First-principles data

We ran HSE on a Si vacancy near the interface of Al2O3 on Si(001) (0.2 Å into the Si from interface 1, the upper (001) face of Si against Al2O3, at a site bonded to 2 O + 2 Si) (remark: one site in one model; one charge is only metastable; includes a wider rearrangement of the stack; its rebonding leaves an atom further out short of a bond; not converged with the cell's size; this method missed its lab check; includes rebonding) and found that its vertical level above valence band of Si (charge -1 to 0) is 0.93 eV, its relaxation energy after the vertical transition (charge -1 to 0) is 0.80 eV and its mass-weighted displacement ΔQ between the charge states (0/-1) is 29.2 amu^½ Å. We ran HSE on interstitial carbon near the Si4O5N2/Si(001) heterointerface (0.7 Å into the Si from interface 2, bonded to 1 H + 3 Si at charge +2, bonded to 3 Si at charge -2) (remark: one site in one model; the defect moves or rebonds away from this site; this method missed its lab check; includes rebonding) and found that its vertical level above valence band of Si (charge 0 to +1) is -0.07 eV, its relaxation energy after the vertical transition (charge 0 to +1) is 0.37 eV and its mass-weighted displacement ΔQ between the charge states (+1/0) is 6.7 amu^½ Å. When interstitial hydrogen near the Si2N2O/Si(001) heterointerface (8.4 Å on the Si side of interface 1, coordinated by 2 Si at charge +1 and by 1 Si at charge -1) is calculated with HSE (remark: one site in one model; a metastable level; this method missed its lab check), the vertical level above valence band of Si (charge 0 to +1) is 0.90 eV, the relaxation energy after the vertical transition (charge 0 to +1) is 0.07 eV and the mass-weighted displacement ΔQ between the charge states (+1/0) is 0.9 amu^½ Å. When a silicon vacancy close to the Si(111)/Si3N4 interface (site with 4 bonded Si neighbours, 3.7 Å into Si from interface 1) is calculated with HSE (remark: one site in one model; one charge is only metastable; the defect moves or rebonds away from this site; this method missed its lab check), the vertical level above valence band of Si (charge -1 to -2) is 1.54 eV, the relaxation energy after the vertical transition (charge -1 to -2) is 0.11 eV, the vertical level above valence band of Si (charge -2 to -1) is 1.29 eV, the relaxation energy after the vertical transition (charge -2 to -1) is 0.15 eV and the mass-weighted displacement ΔQ between the charge states (-1/-2) is 1.6 amu^½ Å.